Simulation summary

r²SCAN on HSE06 geometries gives Mg on B's site next to interstitial H in BN (space group F-43m) (charge +1, spin 1/2, about Cs symmetry, nucleus: N with 3 B at 1.52 Å and 1 Mg at 1.86 Å, with the most spin) (remark: probably depends on the cell's size; the sign means little, as η is near 1) a ¹⁴N nuclear quadrupole coupling constant of -1.18 MHz. r²SCAN on HSE06 geometries gives Zn on Al's site in wurtzite AlN (space group P63mc) (charge 0, spin 1/2, about C3v symmetry, nucleus: N with 4 Al at 1.89 to 1.90 Å, 2.92 Å from the atom with the most spin, mean of 3 alike) a ¹⁴N nuclear quadrupole coupling constant of 0.26 MHz and a Voronoi atomic spin population ρ of 0.046 electrons. PBEsol on HSE06 geometries gives a substitutional As impurity at the N site next to H at an interstitial site (As_N–H_i) in α-gallium nitride (charge 0, spin 1/2, about Cs symmetry, nucleus: N with 4 Ga at 1.90 to 1.96 Å, 1.96 Å from the atom with the most spin, mean of 2 alike) (remark: this charge is never the stable one; the sign means little, as η is near 1) a ¹⁴N nuclear quadrupole coupling constant of 0.81 MHz.